First-principles data

Q: What does transition-state theory on RPBE//r²SCAN+rVV10 give for the etch step (*O)SiF3 + PF5(g) → *OPF4 + SiF4(g) (PF5 breaking the last Si-O back bond; once the site has reacted with 2 HF) on α-cristobalite SiO₂(101) slab terminated by 4.9 single Si–OH groups per nm² of surface (1.63 nm² surface cell) (remark: r2SCAN+rVV10 missed its lab check on barriers)?
A: The log10 of the rate of crossing the barrier in s⁻¹ (from the gas at 1 Torr, per free site, 25 °C) is -63.0, the log10 of the rate of crossing the barrier in s⁻¹ (from the gas at 1 Torr, per free site, 250 °C) is -36.9 and the log10 of the rate of crossing the barrier in s⁻¹ (from the gas at 1 Torr, per free site, 600 °C) is -22.8.

Q: What does transition-state theory on rev-vdW-DF2//r²SCAN+rVV10 give for the etch step F2(g) → F (on a further Si and a further Si) + F (on its neighbour Si), with the surface's Si-Si parted (the first reaction of F2 near the Ge-Si dimer bond of (*Si)2(*SiF)GeF; Ge in place of the reacting Si atom) on (2×1) Si(100) with F on every dimer atom, one each (1.18 nm² surface cell) (remark: r2SCAN+rVV10 missed its lab check on barriers; another bond may react more easily)?
A: The log10 of the rate of crossing the barrier in s⁻¹ (from the gas at 1 Torr, per free site, 25 °C) is 4.3, the log10 of the rate of crossing the barrier in s⁻¹ (from the gas at 1 Torr, per free site, 250 °C) is 3.6 and the log10 of the rate of crossing the barrier in s⁻¹ (from the gas at 1 Torr, per free site, 600 °C) is 3.5.

Task: estimate the transition-state theory on RPBE//r²SCAN+rVV10 result for the etch step (*Ge)3GeH + HBr(g) → (*Ge)3GeBr + H2(g) (HBr replacing H) on Ge(111), with one H on each top Ge atom (1.25 nm² cell) (remark: r2SCAN+rVV10 missed its lab check on barriers).
Answer: log10 of the rate of crossing the barrier in s⁻¹ (from the gas at 1 Torr, per free site, 25 °C) -17.4, log10 of the rate of crossing the barrier in s⁻¹ (from the gas at 1 Torr, per free site, 250 °C) -8.3 and log10 of the rate of crossing the barrier in s⁻¹ (from the gas at 1 Torr, per free site, 600 °C) -3.4

Task: estimate the transition-state theory on RPBE//r²SCAN+rVV10 result for the etch step *TiF + HF(g) → *TiF-F + H (on 1 O) (HF splitting its H-F bond; once the site has reacted with 1 HF) on bare anatase TiO₂ (101) slab (1.16 nm² surface cell) (remark: not checked against measurements).
Answer: log10 of the rate of crossing the barrier in s⁻¹ (from the gas at 1 Torr, per free site, 250 °C) -1.6, log10 of the rate of crossing the barrier in s⁻¹ (from the gas at 1 Torr, per free site, 600 °C) 0.0, log10 of the rate constant of crossing the barrier in s⁻¹ (from the adsorbed state, 25 °C) 2.9 and log10 of the rate constant of crossing the barrier in s⁻¹ (from the adsorbed state, 250 °C) 7.3

Task: estimate the transition-state theory on rev-vdW-DF2//r²SCAN+rVV10 result for the etch step HF(g) → F (on 1 Ga) + H (on 1 As) (HF splitting its H-F bond, starting over Ga and As) on bare (110)-oriented GaAs substrate (1.35 nm² surface cell) (remark: not checked against measurements).
Answer: log10 of the rate of crossing the barrier in s⁻¹ (from the gas at 1 Torr, per free site, 600 °C) 4.5, log10 of the rate constant of crossing the barrier in s⁻¹ (from the adsorbed state, 25 °C) 9.7, log10 of the rate constant of crossing the barrier in s⁻¹ (from the adsorbed state, 250 °C) 10.8 and log10 of the rate constant of crossing the barrier in s⁻¹ (from the adsorbed state, 600 °C) 11.4

Task: estimate the transition-state theory on HSE06-D3(BJ)//r²SCAN+rVV10 result for the reaction Si3H8(g) → SiH(SiH3)2* + H* (dissociative adsorption) at neighbouring atoms of two dimers in one row (bare Ge and bare Ge) on clean Si(001)-2×1 (2.36 nm² cell) (remark: r2SCAN+rVV10 missed its lab check on barriers; a state with two lone dangling bonds may have a lower, spin-polarized form).
Answer: log10 of the rate of crossing the barrier in s⁻¹ (from the gas at 1 Torr, per free site, 400 °C) 3.0, log10 of the rate of crossing the barrier in s⁻¹ (from the gas at 1 Torr, per free site, 600 °C) 2.5, log10 of the rate of crossing the barrier in s⁻¹ (from the gas at 1 Torr, per free site, 800 °C) 2.2, log10 of the rate of crossing the barrier in s⁻¹ (from the gas at 1 Torr, per free site, 1000 °C) 2.1, log10 of the rate constant of crossing the barrier in s⁻¹ (from the adsorbed state, 400 °C) 8.2 and log10 of the rate constant of crossing the barrier in s⁻¹ (from the adsorbed state, 600 °C) 9.1

Task: estimate the transition-state theory on rev-vdW-DF2//r²SCAN+rVV10 result for the etch step (*NH)2(*O)SiF + HF(g) → (*NH)2SiF2 + *OH (HF breaking the Si-O back bond) on amorphous Si₂N₂O with NH₂, OH and NH surface densities of 1.7, 3.4 and 3.4 nm⁻², respectively (1.18 nm² cell, at the silicon atom that initially has bonds of 1.59 Å to fluorine, 1.64 Å to oxygen and 1.69 and 1.71 Å to nitrogen and loses the 1.64 Å bond) (remark: r2SCAN+rVV10 missed its lab check on barriers; its edge-sharing tetrahedra may be unusually reactive; one patch of a glass that a learned potential made; one site of one small amorphous model; the surface is metastable, as it has a lower form).
Answer: log10 of the rate of crossing the barrier in s⁻¹ (from the gas at 1 Torr, per free site, 25 °C) -12.2, log10 of the rate of crossing the barrier in s⁻¹ (from the gas at 1 Torr, per free site, 250 °C) -5.8, log10 of the rate of crossing the barrier in s⁻¹ (from the gas at 1 Torr, per free site, 600 °C) -2.4, log10 of the rate constant of crossing the barrier in s⁻¹ (from the adsorbed state, 25 °C) -8.8, log10 of the rate constant of crossing the barrier in s⁻¹ (from the adsorbed state, 250 °C) 0.1 and log10 of the rate constant of crossing the barrier in s⁻¹ (from the adsorbed state, 600 °C) 4.9

Q: What does transition-state theory on ωB97M-V//r²SCAN+rVV10 give for the etch step (*N)SiF3 + CHF3(g) → *N(CHF2) + SiF4(g) (CHF3 breaking the last Si-N back bond; once the site has reacted with 2 HF) on β-Si₃N₄(0001) at a coverage of 6.0 F nm⁻² plus 6.0 NH nm⁻² (1.50 nm² surface cell) (remark: r2SCAN+rVV10 missed its lab check on barriers; a lower path may exist)?
A: The log10 of the rate of crossing the barrier in s⁻¹ (from the gas at 1 Torr, per free site, 25 °C) is -53.3, the log10 of the rate of crossing the barrier in s⁻¹ (from the gas at 1 Torr, per free site, 250 °C) is -30.1, the log10 of the rate of crossing the barrier in s⁻¹ (from the gas at 1 Torr, per free site, 600 °C) is -17.6, the log10 of the rate constant of crossing the barrier in s⁻¹ (from the adsorbed state, 25 °C) is -48.2, the log10 of the rate constant of crossing the barrier in s⁻¹ (from the adsorbed state, 250 °C) is -22.9 and the log10 of the rate constant of crossing the barrier in s⁻¹ (from the adsorbed state, 600 °C) is -9.3.

Q: What does transition-state theory on rev-vdW-DF2//r²SCAN+rVV10 give for the reaction N-H* + TiCl4 → N-TiCl3* + HCl (first ligand exchange) on TiN(111), with a full layer of NH in the places of the next N (0.93 nm² cell) (remark: r2SCAN+rVV10 missed its lab check on barriers; a higher saddle may lie on the way; a lower path may exist)?
A: The log10 of the rate of crossing the barrier in s⁻¹ (from the gas at 1 Torr, per free site, 200 °C) is 3.1, the log10 of the rate of crossing the barrier in s⁻¹ (from the gas at 1 Torr, per free site, 300 °C) is 2.7, the log10 of the rate of crossing the barrier in s⁻¹ (from the gas at 1 Torr, per free site, 400 °C) is 2.5, the log10 of the rate constant of crossing the barrier in s⁻¹ (from the adsorbed state, 100 °C) is 2.8, the log10 of the rate constant of crossing the barrier in s⁻¹ (from the adsorbed state, 200 °C) is 4.5 and the log10 of the rate constant of crossing the barrier in s⁻¹ (from the adsorbed state, 300 °C) is 5.7.

Task: estimate the transition-state theory on r²SCAN+rVV10 result for the ligand transfer F* + SiCl4 → Cl* + SiFCl3, which hands Cl to a top Hf atom (originally bonded to 6 F) on HfF₄(100) (1.52 nm² surface cell) (remark: this method missed its lab check on barriers).
Answer: log10 of the rate of crossing the barrier in s⁻¹ (from the gas at 1 Torr, per free site, 150 °C) -3.4, log10 of the rate of crossing the barrier in s⁻¹ (from the gas at 1 Torr, per free site, 250 °C) -2.7, log10 of the rate of crossing the barrier in s⁻¹ (from the gas at 1 Torr, per free site, 350 °C) -2.1, log10 of the rate constant of crossing the barrier in s⁻¹ (from the adsorbed state, 150 °C) 1.7, log10 of the rate constant of crossing the barrier in s⁻¹ (from the adsorbed state, 250 °C) 3.6 and log10 of the rate constant of crossing the barrier in s⁻¹ (from the adsorbed state, 350 °C) 4.9

Q: What does transition-state theory on r²SCAN+rVV10 give for the reaction GaCH3(g) + NH2* → NH(GaH(CH3))* (insertion in a surface bond) at a surface Al atom on H-precovered AlN(0001), reaction site excepted (H adatoms at 0.75 per surface atom, one of them on an adjacent Al, 1.00 nm² cell) (remark: not checked against measurements; a higher saddle may lie on the way; the surface rearranged as it relaxed)?
A: The log10 of the rate of crossing the barrier in s⁻¹ (from the gas at 1 Torr, per free site, 1100 °C) is 2.3, the log10 of the rate of crossing the barrier in s⁻¹ (from the gas at 1 Torr, per free site, 1350 °C) is 2.4 and the log10 of the rate of crossing the barrier in s⁻¹ (from the gas at 1 Torr, per free site, 1600 °C) is 2.5.

Q: What does transition-state theory on rev-vdW-DF2//r²SCAN+rVV10 give for the reaction SiH4(g) → SiH3* + H* (dissociative adsorption) at the two atoms of one dimer (bare Si and bare Si) on clean Si0.25Ge0.75(001)-2×1, strained to the lattice of Si (−3.0%) (2.36 nm² cell) (remark: r2SCAN+rVV10 missed its lab check on barriers; one random arrangement of the alloy)?
A: The log10 of the rate of crossing the barrier in s⁻¹ (from the gas at 1 Torr, per free site, 300 °C) is 1.5, the log10 of the rate of crossing the barrier in s⁻¹ (from the gas at 1 Torr, per free site, 400 °C) is 1.8, the log10 of the rate of crossing the barrier in s⁻¹ (from the gas at 1 Torr, per free site, 500 °C) is 1.9, the log10 of the rate constant of crossing the barrier in s⁻¹ (from the adsorbed state, 300 °C) is 8.7, the log10 of the rate constant of crossing the barrier in s⁻¹ (from the adsorbed state, 400 °C) is 9.2 and the log10 of the rate constant of crossing the barrier in s⁻¹ (from the adsorbed state, 500 °C) is 9.6.

Q: What does transition-state theory on r²SCAN+rVV10 give for the reaction O-Mg(C5H5)* + H2O → O-Mg(OH)* + CpH (co-reactant's ligand exchange; following O-H* + MgCp2 → O-Mg(C5H5)* + CpH; the grafted Mg is bonded to one O and one OH of the surface) on amorphous InGaZnO₄ with a surface OH concentration of 6.9 per nm² (1.16 nm² surface cell) (remark: this method missed its lab check on barriers; one patch of a glass that a learned potential made; the products lie above the transition state)?
A: The log10 of the rate of crossing the barrier in s⁻¹ (from the gas at 1 Torr, per free site, 400 °C) is 4.8, the log10 of the rate constant of crossing the barrier in s⁻¹ (from the adsorbed state, 100 °C) is 4.1, the log10 of the rate constant of crossing the barrier in s⁻¹ (from the adsorbed state, 200 °C) is 6.0, the log10 of the rate constant of crossing the barrier in s⁻¹ (from the adsorbed state, 300 °C) is 7.3 and the log10 of the rate constant of crossing the barrier in s⁻¹ (from the adsorbed state, 400 °C) is 8.2.